Compound	Space group	Functional	V/N [Å³/atom]
Mg2BC2	I4/mmm	optB88-vdW	11.7